Relaxed structures from a DFT study of Ta on Si's site at the Si core of the basal 30° Shockley partial in SiC (P63mc)

They can include metastable forms and reference structures, such as a clean host or a free molecule. Learned potentials proposed many of the starting structures, and made any amorphous part.

The defect in the dipole's cell (C448Si447Ta, charge +1), relaxed in r2SCAN:
896
Lattice="19.1785 -20.1684 -0.681 18.2296 20.1684 0.7312 0 0 12.3107" pbc="T T T"
Si 11.868 0.265 0.046
Si 20.806 -2.199 0.13
C 15.393 -0.33 0.086
C 17.274 -17.955 0.196
Si 20.838 -17.332 0.197
C 20.891 -5.354 0.238
Si 19.098 -4.729 0.226
C 19.045 -2.834 0.156
C 24.397 -2.804 0.184
Si 15.488 -2.219 0.192
Si 26.15 -2.132 0.185
C 15.554 -15.433 0.289
C 20.888 -15.442 0.25
Si 19.115 -14.808 0.262
C 19.141 -12.913 0.291
C 24.502 -12.927 0.313
Si 15.586 -12.286 0.326
Si 20.925 -12.29 0.291
C 15.592 -10.403 0.325
C 20.931 -10.399 0.301
Si 17.368 -9.772 0.301
Si 22.711 -9.765 0.321
C 17.36 -7.879 0.283
C 22.702 -7.862 0.313
Si 15.58 -7.26 0.298
Si 20.913 -7.246 0.281
C 15.56 -5.376 0.27
Si 13.779 -4.756 0.311
Si 24.454 -4.702 0.275
C 13.74 -2.863 0.275
Si 10.25 -2.318 0.337
C 13.806 -12.902 0.366
C 10.257 -10.391 0.428
C 26.287 -10.403 0.382
Si 12.036 -9.773 0.376
Si 28.069 -9.771 0.449
C 12.033 -7.892 0.356
Si 10.253 -7.285 0.418
Si 26.275 -7.223 0.39
C 10.249 -5.414 0.421
C 26.265 -5.309 0.357
C 28.063 -7.851 0.476
Si 8.479 -4.785 0.496
C 8.487 -2.907 0.536
C 31.686 -5.355 0.6
Si 29.917 -4.725 0.572
Si 8.668 0.247 0.592
C 3.223 -2.845 0.668
C 30.034 -2.833 0.717
Si 5.002 -2.222 0.651
Si 31.815 -2.184 0.725
C 5.076 -0.327 0.749
Si 3.329 0.313 0.779
Si 35.432 0.324 0.843
C 31.892 -0.29 0.85
C 3.427 2.203 0.875
Si 7.052 2.787 0.938
Si 30.168 0.38 0.955
C 8.848 2.115 0.989
C 30.212 2.259 1.042
Si 33.747 2.85 0.968
C 7.091 4.685 0.996
Si 5.304 5.337 0.964
Si 7.111 7.858 1.04
Si 10.698 5.296 1.121
Si 32.02 5.379 1.074
C 10.69 7.212 1.123
Si 28.483 2.981 1.151
C 28.491 4.83 1.166
Si 26.709 5.424 1.242
C 26.708 7.298 1.232
Si 12.473 7.852 1.205
Si 28.488 7.907 1.174
C 12.465 9.755 1.215
Si 24.927 10.4 1.228
C 24.93 12.28 1.224
C 24.997 2.254 1.316
C 12.497 4.684 1.258
C 23.182 4.753 1.322
Si 16.077 5.349 1.327
Si 21.402 5.373 1.342
C 16.053 7.246 1.283
C 21.384 7.264 1.309
Si 17.828 7.875 1.304
Si 23.153 7.897 1.285
C 17.819 9.765 1.293
C 23.15 9.776 1.266
Si 14.251 10.386 1.262
Si 19.598 10.398 1.293
C 14.256 12.289 1.283
C 19.606 12.292 1.3
Si 12.479 12.914 1.251
Si 17.832 12.913 1.31
Si 23.16 12.908 1.27
C 17.857 14.804 1.341
C 23.176 14.791 1.301
Si 16.09 15.437 1.343
Si 21.414 15.431 1.338
Si 25.061 0.358 1.439
C 14.34 2.19 1.421
C 19.704 2.216 1.426
Si 12.523 2.786 1.353
Si 17.915 2.837 1.425
Si 23.218 2.867 1.371
C 17.865 4.726 1.358
C 16.142 17.334 1.407
Si 17.934 17.964 1.421
C 23.336 -0.297 1.524
Si 19.801 0.321 1.532
C 18.009 19.86 1.499
C 18.056 -0.321 1.573
Si 14.45 0.298 1.599
C 19.934 -17.958 1.723
Si 18.172 -17.326 1.743
C 16.389 -2.846 1.73
C 21.717 -2.823 1.693
Si 18.143 -2.21 1.684
Si 23.479 -2.18 1.689
C 12.662 -0.351 1.694
C 18.217 -15.438 1.796
Si 16.449 -14.803 1.827
Si 21.794 -14.815 1.798
C 21.819 -12.916 1.828
Si 18.252 -12.289 1.835
Si 23.606 -12.296 1.85
C 18.259 -10.402 1.839
Si 20.037 -9.769 1.837
C 14.693 -7.881 1.846
C 20.028 -7.873 1.821
Si 18.244 -7.253 1.814
C 18.221 -5.365 1.778
C 23.573 -5.337 1.816
Si 16.437 -4.739 1.791
Si 21.771 -4.719 1.772
C 27.222 -2.719 1.786
Si 12.826 -2.234 1.807
C 16.471 -12.912 1.856
Si 12.924 -12.273 1.916
C 12.927 -10.397 1.907
C 23.608 -10.398 1.867
Si 14.702 -9.77 1.867
Si 25.39 -9.765 1.912
C 25.383 -7.851 1.918
Si 12.912 -7.266 1.883
Si 23.59 -7.235 1.858
C 12.893 -5.38 1.866
Si 11.113 -4.758 1.943
Si 27.19 -4.663 1.894
Si 9.364 -9.774 1.976
C 9.362 -7.899 1.962
Si 7.59 -7.276 2.022
Si 28.965 -7.234 2.036
C 7.599 -5.401 2.045
C 11.066 -2.832 1.95
C 28.974 -5.324 2.056
Si 5.84 -4.75 2.106
Si 7.667 -2.259 2.117
Si 32.597 -4.724 2.169
C 5.878 -2.856 2.164
Si 2.354 -2.208 2.218
Si 29.071 -2.148 2.189
C 7.828 -0.367 2.195
C 32.667 -2.825 2.253
Si 34.458 -2.199 2.281
C 2.424 -0.313 2.295
Si 0.674 0.32 2.32
Si 6.028 0.287 2.278
C 34.532 -0.304 2.373
Si 32.779 0.338 2.417
Si 27.634 0.553 2.367
C 6.127 2.175 2.445
Si 4.346 2.82 2.431
C 29.279 -0.285 2.472
C 32.851 2.224 2.504
C 4.395 4.713 2.488
Si 9.781 2.726 2.619
Si 31.102 2.875 2.581
C 9.791 4.646 2.625
C 31.128 4.757 2.621
Si 8.001 5.308 2.559
C 8.008 7.222 2.583
C 27.621 2.37 2.71
Si 29.372 5.423 2.699
C 29.377 7.297 2.705
Si 9.792 7.847 2.652
C 9.786 9.756 2.678
Si 11.57 10.389 2.746
Si 25.849 2.922 2.827
C 25.828 4.792 2.799
Si 13.395 5.329 2.799
Si 24.053 5.399 2.845
C 13.375 7.232 2.759
C 18.721 7.255 2.85
C 24.043 7.282 2.821
Si 15.155 7.864 2.81
Si 20.494 7.884 2.846
Si 25.817 7.905 2.778
C 15.145 9.759 2.807
C 20.487 9.77 2.83
C 25.816 9.777 2.759
Si 16.928 10.392 2.829
Si 22.263 10.402 2.81
C 11.57 12.3 2.773
C 16.935 12.29 2.843
C 22.269 12.29 2.812
Si 15.158 12.912 2.833
Si 20.498 12.914 2.84
C 11.607 2.136 2.896
C 22.354 2.23 2.929
Si 15.238 2.824 2.949
C 15.191 4.714 2.867
C 20.526 4.736 2.893
Si 18.744 5.361 2.889
C 15.186 14.806 2.866
C 20.52 14.801 2.872
Si 18.755 15.435 2.89
C 18.801 17.33 2.949
C 26.053 -0.249 2.986
Si 22.438 0.338 3.044
C 17.036 2.206 2.974
Si 20.573 2.849 2.951
C 15.401 -0.334 3.13
C 20.694 -0.311 3.09
Si 17.146 0.311 3.086
C 19.043 -2.834 3.237
C 24.447 -2.788 3.25
Si 20.803 -2.199 3.21
C 17.275 -17.955 3.274
Si 20.84 -17.332 3.273
C 20.889 -15.442 3.328
Si 19.116 -14.808 3.339
C 15.56 -5.376 3.344
C 20.89 -5.355 3.317
Si 19.097 -4.729 3.305
Si 24.473 -4.693 3.348
C 13.74 -2.867 3.332
Si 15.487 -2.222 3.256
Si 26.233 -2.118 3.264
Si 11.791 0.254 3.295
C 15.555 -15.432 3.367
C 13.807 -12.901 3.445
C 19.141 -12.913 3.369
C 24.499 -12.924 3.391
Si 15.586 -12.286 3.403
Si 20.925 -12.291 3.368
C 15.592 -10.403 3.4
C 20.93 -10.399 3.378
Si 17.368 -9.772 3.378
Si 22.711 -9.766 3.399
C 12.033 -7.893 3.433
C 17.36 -7.88 3.358
C 22.701 -7.865 3.391
Si 15.58 -7.261 3.375
Si 20.913 -7.246 3.359
C 26.281 -5.299 3.425
Si 13.78 -4.758 3.383
C 10.256 -10.389 3.506
C 26.287 -10.405 3.46
Si 12.036 -9.773 3.453
Si 28.069 -9.773 3.528
Si 10.253 -7.286 3.486
Si 26.282 -7.216 3.464
C 10.248 -5.416 3.492
C 28.064 -7.858 3.553
Si 8.477 -4.791 3.585
Si 29.898 -4.704 3.633
C 8.474 -2.917 3.646
Si 10.229 -2.317 3.597
C 31.676 -5.349 3.677
C 3.224 -2.845 3.739
C 29.947 -2.805 3.717
Si 5.003 -2.221 3.72
Si 31.765 -2.184 3.788
C 5.085 -0.327 3.793
Si 3.334 0.312 3.836
Si 8.594 0.262 3.841
C 31.867 -0.291 3.942
Si 35.433 0.325 3.923
C 3.43 2.202 3.949
Si 30.112 0.361 4.023
Si 7.037 2.802 4.023
Si 33.747 2.851 4.046
Si 5.3 5.342 4.043
C 8.813 2.139 4.085
C 30.208 2.244 4.118
C 7.083 4.695 4.075
Si 7.111 7.857 4.117
C 10.218 -0.507 4.16
Si 28.476 2.932 4.235
C 28.487 4.803 4.248
Si 10.7 5.296 4.196
Si 32.022 5.38 4.153
C 10.691 7.212 4.199
C 12.503 4.689 4.329
Si 26.712 5.417 4.32
C 26.71 7.295 4.31
Si 12.473 7.85 4.283
Si 28.487 7.909 4.252
C 12.465 9.753 4.293
C 23.15 9.776 4.344
Si 14.25 10.387 4.34
Si 24.927 10.4 4.305
C 24.93 12.281 4.3
Si 12.475 12.92 4.327
Si 23.16 12.909 4.346
C 24.997 2.261 4.389
Si 12.537 2.795 4.424
Si 23.221 2.868 4.445
C 17.863 4.725 4.436
C 23.182 4.754 4.399
Si 16.075 5.348 4.405
Si 21.403 5.374 4.419
C 16.052 7.245 4.361
C 21.384 7.265 4.387
Si 17.828 7.875 4.382
Si 23.154 7.897 4.362
C 17.819 9.764 4.37
Si 19.598 10.398 4.371
C 14.255 12.291 4.361
C 19.606 12.291 4.378
Si 17.832 12.913 4.388
C 17.858 14.803 4.42
C 23.176 14.792 4.374
Si 16.091 15.437 4.421
Si 21.414 15.431 4.414
Si 25.106 0.371 4.495
C 14.357 2.191 4.493
C 19.701 2.216 4.505
Si 17.912 2.836 4.504
C 16.148 17.333 4.488
Si 17.936 17.964 4.501
C 23.359 -0.289 4.582
Si 19.79 0.321 4.611
C 18.01 19.859 4.579
C 12.846 -0.367 4.75
C 18.037 -0.32 4.653
Si 14.535 0.298 4.661
C 19.938 -17.959 4.8
Si 18.174 -17.327 4.82
Si 21.777 -4.718 4.846
C 16.377 -2.843 4.809
C 21.729 -2.821 4.763
Si 18.135 -2.209 4.761
Si 23.498 -2.174 4.751
C 18.218 -15.439 4.874
Si 16.45 -14.802 4.905
Si 21.791 -14.811 4.877
C 16.471 -12.911 4.934
C 21.817 -12.914 4.906
Si 18.252 -12.289 4.913
Si 23.606 -12.296 4.928
C 18.258 -10.402 4.917
C 23.609 -10.398 4.945
Si 14.707 -9.776 4.945
Si 20.036 -9.769 4.914
C 14.704 -7.894 4.924
C 20.026 -7.873 4.899
Si 18.242 -7.253 4.892
Si 23.593 -7.234 4.931
C 12.926 -5.419 4.944
C 18.217 -5.365 4.855
C 23.578 -5.337 4.885
Si 16.431 -4.738 4.869
C 27.198 -2.731 4.882
Si 12.872 -2.261 4.88
Si 12.924 -12.272 4.993
C 12.928 -10.396 4.985
Si 25.391 -9.764 4.988
C 9.365 -7.891 5.041
C 25.385 -7.849 4.992
Si 12.929 -7.286 4.961
Si 11.153 -4.837 5.018
Si 27.186 -4.662 4.974
C 11.166 -3.008 5.02
Si 9.366 -9.77 5.054
Si 7.589 -7.278 5.102
Si 28.964 -7.231 5.11
C 7.591 -5.406 5.126
C 28.972 -5.324 5.129
Si 5.831 -4.756 5.184
Si 32.59 -4.725 5.24
C 5.845 -2.87 5.244
Si 7.604 -2.251 5.199
Si 29.021 -2.145 5.226
C 32.646 -2.828 5.313
Si 2.362 -2.209 5.296
Si 34.446 -2.2 5.349
C 7.616 -0.358 5.296
C 2.443 -0.313 5.372
C 34.533 -0.305 5.446
Si 0.683 0.319 5.396
Si 5.931 0.303 5.369
C 29.163 -0.263 5.525
Si 32.783 0.334 5.479
C 6.103 2.189 5.526
Si 4.336 2.832 5.511
C 32.852 2.222 5.58
Si 31.101 2.868 5.648
C 4.389 4.721 5.566
Si 8.003 5.309 5.636
Si 9.8 2.739 5.687
C 9.797 4.653 5.702
C 31.128 4.753 5.696
C 8.008 7.221 5.661
Si 9.793 7.846 5.729
C 27.591 2.372 5.782
Si 29.373 5.423 5.767
C 13.374 7.229 5.839
C 29.378 7.297 5.78
C 9.787 9.754 5.756
C 25.816 9.779 5.837
Si 11.57 10.389 5.823
C 11.569 12.3 5.85
C 10.245 -0.515 5.899
Si 25.835 2.93 5.9
C 15.189 4.713 5.947
C 25.822 4.797 5.878
Si 13.393 5.325 5.88
Si 24.05 5.402 5.922
C 18.722 7.255 5.927
C 24.042 7.284 5.899
Si 15.154 7.864 5.888
Si 20.494 7.884 5.924
Si 25.817 7.905 5.855
C 15.144 9.758 5.884
C 20.487 9.77 5.908
Si 16.927 10.392 5.907
Si 22.264 10.402 5.888
C 16.934 12.29 5.921
C 22.27 12.291 5.889
Si 15.157 12.913 5.909
Si 20.499 12.914 5.918
C 15.183 14.806 5.942
C 20.522 14.802 5.949
C 25.945 -0.285 6.041
C 11.638 2.154 5.955
C 22.358 2.23 6.005
Si 15.234 2.823 6.03
Si 20.575 2.848 6.028
C 20.528 4.736 5.97
Si 18.745 5.361 5.966
Si 18.757 15.436 5.968
C 18.807 17.33 6.028
Si 22.448 0.337 6.108
Si 27.587 0.555 6.143
C 17.034 2.206 6.056
C 15.393 -0.33 6.241
C 20.701 -0.312 6.16
Si 11.868 0.265 6.201
Si 17.141 0.312 6.184
C 19.043 -2.834 6.308
C 24.423 -2.802 6.329
Si 15.487 -2.219 6.347
Si 20.805 -2.2 6.279
Si 26.195 -2.138 6.331
C 17.274 -17.956 6.351
Si 20.839 -17.332 6.353
C 15.554 -15.433 6.444
C 20.889 -15.442 6.406
Si 19.116 -14.808 6.417
C 19.141 -12.913 6.447
Si 20.925 -12.291 6.447
C 17.36 -7.88 6.438
Si 20.913 -7.247 6.434
C 15.559 -5.376 6.425
C 20.89 -5.356 6.39
Si 19.098 -4.73 6.38
Si 24.464 -4.7 6.424
C 13.739 -2.863 6.43
C 13.806 -12.903 6.522
C 24.501 -12.927 6.468
Si 15.586 -12.286 6.482
C 15.592 -10.403 6.481
C 20.93 -10.399 6.456
C 26.287 -10.406 6.536
Si 12.036 -9.773 6.532
Si 17.368 -9.772 6.457
Si 22.711 -9.766 6.476
C 12.033 -7.892 6.512
C 22.702 -7.864 6.466
Si 15.58 -7.261 6.453
Si 26.28 -7.218 6.541
C 26.275 -5.303 6.503
Si 13.779 -4.756 6.466
Si 10.25 -2.318 6.492
C 10.257 -10.391 6.583
Si 28.069 -9.774 6.604
C 28.063 -7.859 6.629
Si 10.253 -7.285 6.573
C 10.249 -5.414 6.577
Si 8.479 -4.785 6.651
Si 29.897 -4.705 6.693
C 8.487 -2.906 6.691
Si 8.668 0.247 6.747
C 31.675 -5.35 6.754
C 3.224 -2.845 6.824
C 29.941 -2.805 6.75
Si 5.002 -2.222 6.807
Si 31.762 -2.19 6.849
C 5.076 -0.327 6.905
Si 3.329 0.313 6.934
C 31.882 -0.297 7
Si 35.431 0.324 6.996
C 3.428 2.203 7.03
Si 30.146 0.347 7.071
C 8.848 2.115 7.144
Si 7.052 2.787 7.094
Si 33.746 2.85 7.12
Si 5.304 5.337 7.12
C 30.202 2.241 7.188
C 7.091 4.685 7.151
Si 32.02 5.378 7.228
Si 7.111 7.857 7.194
Si 28.479 2.973 7.301
C 28.491 4.826 7.322
Si 10.698 5.296 7.277
C 10.69 7.212 7.279
Si 28.487 7.906 7.329
C 12.497 4.684 7.413
Si 26.709 5.422 7.397
C 16.053 7.246 7.438
C 26.709 7.297 7.388
Si 12.473 7.851 7.361
Si 23.154 7.897 7.44
C 12.465 9.753 7.371
C 17.819 9.765 7.448
C 23.15 9.776 7.422
Si 14.25 10.387 7.417
Si 19.598 10.398 7.448
Si 24.927 10.399 7.384
C 14.254 12.291 7.438
C 24.93 12.28 7.379
Si 12.475 12.919 7.403
Si 23.16 12.908 7.426
C 24.996 2.252 7.469
Si 12.524 2.785 7.509
Si 23.219 2.866 7.525
C 17.865 4.726 7.513
C 23.181 4.752 7.477
Si 16.076 5.349 7.482
Si 21.402 5.373 7.497
C 21.384 7.264 7.465
Si 17.828 7.875 7.459
C 19.605 12.292 7.456
Si 17.831 12.913 7.464
C 17.857 14.804 7.496
C 23.176 14.791 7.457
Si 16.089 15.437 7.496
Si 21.414 15.431 7.494
Si 25.06 0.355 7.583
C 14.34 2.19 7.577
C 19.705 2.216 7.581
Si 17.915 2.837 7.581
C 16.143 17.333 7.559
Si 17.934 17.964 7.575
C 18.056 -0.322 7.727
C 23.333 -0.298 7.674
Si 19.801 0.321 7.686
C 18.009 19.86 7.653
C 21.711 -2.825 7.838
Si 18.143 -2.21 7.837
Si 23.472 -2.183 7.824
C 12.662 -0.351 7.849
Si 14.45 0.298 7.755
C 19.934 -17.959 7.878
Si 18.172 -17.326 7.897
C 18.222 -5.365 7.932
Si 16.437 -4.739 7.946
Si 21.77 -4.721 7.922
C 16.389 -2.846 7.885
C 18.217 -15.439 7.951
Si 16.45 -14.803 7.982
Si 21.794 -14.815 7.954
C 16.471 -12.912 8.012
C 21.818 -12.917 7.984
Si 18.252 -12.289 7.991
Si 23.605 -12.296 8.005
C 18.259 -10.402 7.994
C 23.607 -10.398 8.021
Si 14.702 -9.771 8.022
Si 20.037 -9.769 7.992
C 14.693 -7.881 8.001
C 20.028 -7.873 7.976
Si 12.912 -7.266 8.038
Si 18.244 -7.253 7.969
Si 23.59 -7.237 8.009
C 12.893 -5.38 8.022
C 23.571 -5.34 7.962
Si 27.181 -4.664 8.046
C 27.192 -2.727 7.956
Si 12.826 -2.234 7.962
Si 12.924 -12.273 8.071
C 12.927 -10.398 8.063
Si 9.364 -9.774 8.131
Si 25.39 -9.766 8.064
C 9.362 -7.899 8.118
C 25.382 -7.854 8.067
Si 11.113 -4.758 8.099
C 11.066 -2.832 8.106
Si 7.59 -7.276 8.178
Si 28.963 -7.235 8.184
C 7.599 -5.401 8.201
C 28.97 -5.325 8.198
Si 5.84 -4.75 8.261
Si 32.591 -4.726 8.314
C 5.878 -2.856 8.32
Si 7.667 -2.259 8.273
Si 29.035 -2.16 8.261
C 32.651 -2.826 8.382
Si 2.354 -2.208 8.373
Si 34.451 -2.199 8.422
C 7.828 -0.367 8.351
Si 6.028 0.287 8.433
C 2.423 -0.313 8.451
C 34.529 -0.305 8.524
Si 0.673 0.32 8.474
Si 27.625 0.548 8.503
C 29.268 -0.299 8.624
Si 32.777 0.336 8.556
C 6.127 2.175 8.601
Si 4.346 2.82 8.586
C 4.395 4.713 8.643
C 32.849 2.221 8.655
Si 31.098 2.867 8.723
Si 8.001 5.308 8.714
C 8.008 7.222 8.739
Si 9.781 2.727 8.775
C 9.791 4.646 8.78
C 31.126 4.751 8.774
Si 9.792 7.847 8.807
C 9.786 9.756 8.834
C 27.617 2.364 8.865
Si 29.371 5.421 8.852
C 13.375 7.231 8.915
C 29.377 7.295 8.86
Si 25.817 7.904 8.933
C 25.816 9.777 8.915
Si 11.57 10.389 8.9
C 11.569 12.299 8.927
Si 25.848 2.919 8.979
C 15.191 4.714 9.022
C 20.527 4.736 9.048
C 25.827 4.79 8.954
Si 13.395 5.328 8.954
Si 18.744 5.361 9.045
Si 24.053 5.398 9
C 18.721 7.255 9.005
C 24.043 7.281 8.976
Si 15.155 7.864 8.966
Si 20.494 7.884 9.001
C 15.145 9.758 8.962
C 20.487 9.77 8.985
Si 16.927 10.392 8.984
Si 22.263 10.402 8.965
C 16.934 12.29 8.999
C 22.269 12.29 8.967
Si 15.157 12.912 8.986
Si 20.498 12.914 8.995
C 15.183 14.806 9.019
C 20.52 14.801 9.027
Si 18.755 15.435 9.045
C 26.039 -0.252 9.138
C 11.607 2.136 9.051
C 17.037 2.206 9.129
C 22.355 2.229 9.084
Si 15.238 2.824 9.104
Si 20.573 2.848 9.106
C 18.801 17.329 9.104
C 20.694 -0.312 9.244
Si 17.146 0.311 9.242
Si 22.438 0.336 9.196
C 15.402 -0.334 9.285
C 17.273 -17.955 9.428
Si 20.84 -17.332 9.429
C 19.042 -2.835 9.391
C 24.401 -2.795 9.388
Si 15.488 -2.222 9.412
Si 20.802 -2.199 9.361
Si 26.162 -2.126 9.385
Si 11.791 0.255 9.45
C 15.554 -15.433 9.521
C 20.889 -15.442 9.483
Si 19.116 -14.808 9.494
C 19.141 -12.913 9.524
C 24.499 -12.924 9.546
Si 20.925 -12.291 9.524
C 20.93 -10.399 9.534
Si 17.368 -9.772 9.534
C 17.36 -7.88 9.514
C 22.702 -7.864 9.546
Si 15.581 -7.261 9.53
Si 20.913 -7.246 9.513
C 15.561 -5.376 9.5
C 20.89 -5.355 9.471
Si 13.781 -4.758 9.539
Si 19.097 -4.73 9.46
Si 24.456 -4.697 9.496
C 13.741 -2.867 9.487
C 13.807 -12.903 9.599
Si 15.586 -12.286 9.558
C 15.592 -10.403 9.555
C 26.287 -10.403 9.615
Si 12.036 -9.773 9.608
Si 22.711 -9.766 9.554
C 12.033 -7.893 9.589
Si 10.253 -7.286 9.641
Si 26.275 -7.226 9.614
C 10.248 -5.416 9.647
C 26.264 -5.316 9.568
C 10.256 -10.389 9.661
Si 28.07 -9.771 9.683
C 28.064 -7.851 9.709
Si 8.477 -4.791 9.74
C 31.681 -5.358 9.832
Si 29.906 -4.738 9.754
C 8.475 -2.917 9.802
C 29.992 -2.842 9.764
Si 10.229 -2.317 9.753
C 3.224 -2.844 9.895
Si 5.003 -2.221 9.876
Si 31.798 -2.18 9.927
C 5.085 -0.327 9.948
Si 3.333 0.312 9.991
Si 8.594 0.262 9.997
C 31.875 -0.292 10.092
Si 35.432 0.324 10.075
Si 30.131 0.365 10.15
C 3.43 2.202 10.105
C 8.813 2.139 10.241
Si 7.037 2.802 10.179
Si 33.746 2.85 10.198
C 7.083 4.695 10.231
Si 5.301 5.342 10.198
C 10.218 -0.507 10.315
C 30.207 2.243 10.27
Si 32.021 5.378 10.305
Si 7.111 7.858 10.272
Si 28.473 2.931 10.386
C 28.487 4.801 10.402
Si 10.7 5.296 10.351
C 10.69 7.212 10.355
Si 12.473 7.851 10.438
Si 28.487 7.908 10.407
C 12.465 9.755 10.449
C 24.997 2.261 10.545
C 12.503 4.689 10.484
Si 26.711 5.417 10.474
C 16.052 7.245 10.516
C 21.384 7.265 10.542
C 26.71 7.294 10.465
Si 17.828 7.875 10.537
Si 23.153 7.897 10.517
C 17.819 9.764 10.526
C 23.15 9.776 10.499
Si 14.251 10.386 10.495
Si 19.598 10.398 10.526
Si 24.927 10.4 10.46
C 14.256 12.289 10.516
C 19.605 12.291 10.534
C 24.93 12.281 10.455
Si 12.478 12.913 10.48
Si 17.831 12.913 10.542
Si 23.16 12.909 10.501
C 23.176 14.792 10.53
Si 25.102 0.373 10.647
C 14.357 2.191 10.649
Si 12.537 2.796 10.58
Si 23.22 2.868 10.6
C 17.864 4.725 10.591
C 23.181 4.753 10.554
Si 16.075 5.348 10.56
Si 21.403 5.374 10.574
C 17.857 14.804 10.575
Si 16.089 15.436 10.574
Si 21.414 15.431 10.569
C 16.142 17.333 10.636
C 23.357 -0.29 10.738
C 19.702 2.215 10.66
Si 17.913 2.835 10.659
Si 17.933 17.964 10.653
C 18.008 19.859 10.733
C 18.038 -0.32 10.808
Si 14.535 0.297 10.816
Si 19.791 0.32 10.767
C 21.719 -2.822 10.919
Si 18.136 -2.209 10.917
Si 23.481 -2.175 10.904
C 12.847 -0.366 10.905
C 19.937 -17.96 10.955
Si 18.173 -17.328 10.975
C 18.217 -15.439 11.029
Si 21.791 -14.811 11.032
Si 18.242 -7.253 11.047
C 18.218 -5.364 11.011
C 23.574 -5.337 11.042
Si 16.432 -4.737 11.025
Si 21.772 -4.718 11.002
C 16.379 -2.843 10.965
C 27.024 -2.78 10.992
Si 12.872 -2.261 11.036
Si 16.449 -14.803 11.06
C 16.471 -12.911 11.089
C 21.817 -12.914 11.062
Si 12.925 -12.272 11.148
Si 18.252 -12.289 11.068
Si 23.605 -12.296 11.083
C 12.928 -10.396 11.14
C 18.258 -10.402 11.072
C 23.608 -10.398 11.1
Si 14.707 -9.776 11.1
Si 20.036 -9.769 11.07
Si 25.39 -9.765 11.144
C 14.704 -7.894 11.079
C 20.027 -7.872 11.055
C 25.383 -7.851 11.148
Si 12.929 -7.286 11.116
Si 23.591 -7.235 11.087
C 12.927 -5.419 11.099
Si 27.131 -4.692 11.121
Si 9.366 -9.77 11.209
C 9.365 -7.891 11.196
Si 11.153 -4.838 11.173
C 11.167 -3.009 11.175
Si 7.589 -7.278 11.257
Si 28.96 -7.225 11.268
C 7.591 -5.406 11.281
C 28.964 -5.283 11.284
Si 5.83 -4.756 11.339
Si 32.594 -4.728 11.395
C 5.845 -2.87 11.399
Si 7.603 -2.251 11.355
Ta 28.976 -2.195 11.397
C 32.651 -2.827 11.468
Si 2.361 -2.209 11.451
Si 34.455 -2.2 11.503
C 7.616 -0.358 11.451
C 2.442 -0.313 11.527
Si 5.931 0.303 11.524
C 34.535 -0.305 11.601
Si 0.682 0.319 11.551
Si 32.789 0.339 11.635
C 29.193 -0.197 11.721
C 6.102 2.189 11.681
C 32.853 2.223 11.734
Si 4.336 2.832 11.666
C 4.389 4.721 11.721
Si 9.8 2.74 11.842
Si 31.104 2.871 11.804
C 31.128 4.753 11.85
Si 8.003 5.309 11.791
C 8.008 7.222 11.817
C 27.59 2.379 11.939
C 9.797 4.653 11.857
Si 29.373 5.424 11.921
C 29.378 7.297 11.934
Si 9.793 7.847 11.885
C 9.786 9.756 11.912
C 25.821 4.799 12.033
Si 13.393 5.325 12.035
C 13.374 7.229 11.994
Si 15.154 7.863 12.044
Si 25.817 7.906 12.01
C 15.145 9.758 12.04
C 25.816 9.779 11.992
Si 11.568 10.391 11.978
Si 22.264 10.403 12.043
C 11.566 12.307 12.006
C 22.27 12.291 12.045
C 10.245 -0.515 12.054
C 11.638 2.155 12.11
Si 25.831 2.935 12.055
C 15.189 4.713 12.103
C 20.528 4.736 12.125
Si 18.745 5.361 12.122
Si 24.049 5.403 12.078
C 18.722 7.255 12.083
C 24.042 7.285 12.054
Si 20.494 7.884 12.079
C 20.487 9.77 12.063
Si 16.928 10.392 12.062
C 16.934 12.29 12.076
Si 15.158 12.911 12.065
Si 20.499 12.915 12.073
C 15.185 14.806 12.097
C 20.521 14.802 12.104
Si 18.756 15.436 12.123
C 25.942 -0.281 12.2
C 17.034 2.206 12.211
C 22.358 2.23 12.161
Si 15.234 2.823 12.185
Si 20.575 2.848 12.183
C 18.804 17.331 12.182
C 20.703 -0.312 12.318
Si 17.142 0.312 12.34
Si 22.449 0.337 12.266
Si 27.574 0.575 12.324
